Computed values

Hf3SnS8 in P-4m2 by MACE-MPA-0 (machine-learned potential) → lowest optical phonon at the zone centre (negative if imaginary) -33.17 cm⁻¹
ScInN2 in P-4m2 by GGA-PBEsol → lowest optical phonon at the zone centre (negative if imaginary) 160.3 cm⁻¹
Mg2ZnO3 in Immm, ε_biax = -2% in the (010) plane by GGA-PBE → lowest optical phonon at the zone centre (negative if imaginary) 173.9 cm⁻¹, mean electronic relative permittivity 3.752
2H-GaSb, ε_biax = -1% in the (0001) plane by PET-OMAD-S+D3(BJ) (machine-learned potential) → lowest optical phonon at the zone centre (negative if imaginary) 35.81 cm⁻¹
Na2O in Pn-3m, on the lattice of Ag2O by LDA+U → lowest optical phonon at the zone centre (negative if imaginary) -155.8 cm⁻¹
MgZnO2 in P-4m2 by DFT-LDA → lowest optical phonon at the zone centre (negative if imaginary) 184.8 cm⁻¹, mean electronic relative permittivity 3.709, long-wavelength refractive index (mean over directions) 1.926, birefringence (extraordinary less ordinary index) -0.029
LiPbN in P4_2/mmc, at 1.5 GPa by PET-MAD-S 1.6 (machine-learned potential) → lowest optical phonon at the zone centre (negative if imaginary) -170.0 cm⁻¹
Rh3Si2 in P-3m1, ε_biax = -1% in the (0001) plane by GGA-PBEsol → lowest optical phonon at the zone centre (negative if imaginary) 180.3 cm⁻¹
TaSiC2 in P-4m2 by SevenNet-l3i5 (machine-learned potential) → lowest optical phonon at the zone centre (negative if imaginary) 195.8 cm⁻¹
PbZnTe2 in R-3m by PET-OMAD-S (machine-learned potential) → lowest optical phonon at the zone centre (negative if imaginary) 30.86 cm⁻¹
RuIr in P4/mmm by GGA-PBE → lowest optical phonon at the zone centre (negative if imaginary) 148.9 cm⁻¹
InGaPSb in R3m by MACE-MPA-0 (machine-learned potential) → lowest optical phonon at the zone centre (negative if imaginary) 47.41 cm⁻¹